Calculated properties

BEEF-vdW predicts that Ta2RhAu [P4/mmm] has an electronic density of states near the Fermi level (within about 0.4 eV) of 0.692 states/eV per atom, a maximum phonon frequency at Γ (simulation cell) of 197.5 cm⁻¹ and a mixing energy relative to TaRh and TaAu in the P4/mmm structure of -5.158 meV/atom.
RPA@r2SCAN gives CaPdGa2Sn [I4mm] (remark: doubtful: it includes the strain energy of another functional's geometry) an E_f of -0.6 eV per atom.